Within r²SCAN, MoCo3Ni3 (Imm2) is found to have a net magnetic moment μ of 1.0 Bohr magnetons per atom.
SnMo₂Se₅ (P2₁/c, monoclinic) was studied in r2SCAN+rVV10, where its net magnetic moment μ equals 0.0 Bohr magnetons per atom.
Sr₂BiFeO₆ (Cmc2₁, orthorhombic) was studied in r2SCAN+U, where its net magnetic moment μ equals 0.3 Bohr magnetons per atom.
Within r²SCAN, LiMgMn₃Si₈B₄₈ (Pm, monoclinic) is found to have a net magnetic moment μ of 0.2 Bohr magnetons per atom.
Fr₃ScF₆ (Fm3̄m, cubic) was studied in r²SCAN, where its net magnetic moment μ equals 0.0 Bohr magnetons per atom.
AgMnSbO4F2 (P-1) was studied in r2SCAN+U+rVV10, where its net magnetic moment μ equals 0.0 Bohr magnetons per atom.
Within r²SCAN, NbWB₂ (I4₁md, tetragonal) is found to have a net magnetic moment μ of 0.0 Bohr magnetons per atom.
Within r²SCAN, CoNi₂Zn (Fm3̄m, cubic) (remark: the magnetic order is undecided) is found to have a net magnetic moment μ of 0.6 Bohr magnetons per atom.
Within r²SCAN, strontium diazenide (Immm, orthorhombic) is found to have a net magnetic moment μ of 0.0 Bohr magnetons per atom.
Within r²SCAN, BaAu₂GeS₄ (Pban, orthorhombic) is found to have a net magnetic moment μ of 0.0 Bohr magnetons per atom.
RuPoBr₆ (P3̄1m, trigonal) was studied in r2SCAN+rVV10, where its net magnetic moment μ equals 0.0 Bohr magnetons per atom.
ZnVTe₂ (C2, monoclinic) was studied in r2SCAN+rVV10, where its net magnetic moment μ equals 0.8 Bohr magnetons per atom.
Bi2O3 (R3m) was studied in r²SCAN, where its net magnetic moment μ equals 0.0 Bohr magnetons per atom.
Within r2SCAN+U, NaBa₂Fe₃O₇ (P4̄2₁m, tetragonal) is found to have a net magnetic moment μ of 0.0 Bohr magnetons per atom.
Sr5O3 (Pmmn) was studied in r²SCAN (remark: the magnetic order is undecided), where its net magnetic moment μ equals 0.0 Bohr magnetons per atom.
Within HSE, Ca3NbO5 (P21/c) is found to have a net magnetic moment μ of 0.0 Bohr magnetons per atom.
Within r2SCAN+U+rVV10, rubidium tetrachloromanganate(II) (I4/mmm, tetragonal) is found to have a net magnetic moment μ of 0.0 Bohr magnetons per atom.
Within r²SCAN, double perovskite Sr₂YSbO₆ is found to have a net magnetic moment μ of 0.0 Bohr magnetons per atom.
Within r²SCAN, CaCdVO3Te (P1) (remark: the magnetic order is undecided) is found to have a net magnetic moment μ of 0.1 Bohr magnetons per atom.
CuZnSn (F4̄3m, cubic) was studied in r²SCAN, where its net magnetic moment μ equals 0.0 Bohr magnetons per atom.
Ac₂Pd₂O₅ (Ima2, orthorhombic) was studied in r²SCAN, where its net magnetic moment μ equals 0.0 Bohr magnetons per atom.
LiMn₂Hg (Fm3̄m, cubic) was studied in r²SCAN, where its net magnetic moment μ equals 0.0 Bohr magnetons per atom.
Within r2SCAN+U+rVV10, BiCoGaO₆ (P6₃22, hexagonal) is found to have a net magnetic moment μ of 0.0 Bohr magnetons per atom.
Within r²SCAN, beryllium phosphide (P3̄m1, trigonal) is found to have a net magnetic moment μ of 0.0 Bohr magnetons per atom.